When the (110) surface of TaV3 (Fm-3m) is calculated with DFT-r2SCAN, the surface energy is 2.46 J/m2. We ran DFT-r2SCAN on Sr₃AlN₃(0001) surface (P6₃/m) and found that its surface energy is 0.61 J/m2. We ran DFT-r2SCAN on the (11-1) surface of K4RuO5 (C2) (remark: may be polar) and found that its surface energy is 0.39 J/m2. We ran DFT-r2SCAN on Pt₈In₂P(111) surface (P4/mmm) and found that its surface energy is 1.61 J/m2. We ran DFT-r2SCAN on the (100) surface of Hf4NiIr (I422) and found that its surface energy is 2.05 J/m2. We ran r2SCAN+rVV10 on wurtzite magnesium telluride(213̄0) surface and found that its surface energy is 0.44 J/m2. We ran DFT-r2SCAN on the (10-10) surface of Y10Ge3Si3 (P-62m) and found that its surface energy is 1.38 J/m2. We ran DFT-r2SCAN on Ca₃Cu₄Zn₄(411) surface (I4̄3m) and found that its surface energy is 1.08 J/m2. We ran DFT-r2SCAN on the (103) surface of YCu2Sn2 (P4/nmm) and found that its surface energy is 0.92 J/m2. When the (100) surface of double perovskite Sr2AlTaO6 (Fm-3m) is calculated with DFT-r2SCAN, the surface energy is 1.43 J/m2. When the (10-1) surface of HgTeSe2 (P21) is calculated with r2SCAN+rVV10, the surface energy is 0.29 J/m2. When LiSn(111) surface (Fd3̄m) is calculated with r2SCAN+rVV10, the surface energy is 0.36 J/m2. We ran DFT-r2SCAN on Mn₃Al₂B₂(101̄) surface (P2/m) and found that its surface energy is 1.81 J/m2. We ran DFT-r2SCAN on In₂GaP₃(101) surface (I4̄m2) (remark: may be polar) and found that its surface energy is 1.03 J/m2. We ran DFT-r2SCAN on Tl₂SnTe₃(001) surface (Pnma) (remark: perhaps lowered by a distortion) and found that its surface energy is 0.17 J/m2. When ZrRh₆Ge₄(213̄1) surface (P6̄m2) is calculated with DFT-r2SCAN, the surface energy is 1.75 J/m2. We ran r2SCAN+rVV10 on Zr₃In(111) surface (Pm3̄m) and found that its surface energy is 1.88 J/m2. We ran r2SCAN+rVV10 on SrBi₄S₇(001) surface (Cm) and found that its surface energy is 0.29 J/m2. We ran DFT-r2SCAN on ordered Hf₀.₅Zr₁.₅C(101̄1) surface (R3̄m) and found that its surface energy is 2.31 J/m2. When ordered Cd₀.₂Zn₀.₈Te(112̄0) surface (P3m1) is calculated with r2SCAN+rVV10, the surface energy is 0.36 J/m2. When the (001) surface of Sc4AsSe3 (I4/mmm) is calculated with DFT-r2SCAN, the surface energy is 0.56 J/m2. When RuIn₃(101) surface (P4₂/mnm) is calculated with DFT-r2SCAN (remark: may be polar), the surface energy is 1.23 J/m2. We ran DFT-r2SCAN on Ag₂CdSiTe₄(001) surface (I4̄2m) (remark: may be polar) and found that its surface energy is 0.72 J/m2. We ran DFT-r2SCAN on Ca₆ZrS₈(211) surface (Fm3̄m) and found that its surface energy is 0.96 J/m2. When La₂NiZn(201̄) surface (P2₁/m) (no spin) is calculated with r2SCAN+rVV10, the surface energy is 0.93 J/m2. When the (001) surface of ZrSiS (P4/nmm) is calculated with DFT-r2SCAN, the surface energy is 0.36 J/m2. When Sc₃HfSi₈(103) surface (Pmm2) is calculated with DFT-r2SCAN, the surface energy is 1.45 J/m2. We ran r2SCAN+rVV10 on the (100) surface of LaAg2Sb2 (P4/nmm) and found that its surface energy is 0.62 J/m2. We ran r2SCAN+U on the (001) surface of Ag2CdO4 (I41/amd) and found that its surface energy is 0.50 J/m2. We ran DFT-r2SCAN on the (0001) surface of TlTiSbO6 (P312) and found that its surface energy is 0.88 J/m2. We ran r2SCAN+rVV10 on Bi₃InTe₆(112̄0) surface (R3m) and found that its surface energy is 0.53 J/m2. We ran DFT-r2SCAN on Ni₂HfSb(101̄3) surface (P6₃/mmc) (no spin) and found that its surface energy is 1.67 J/m2.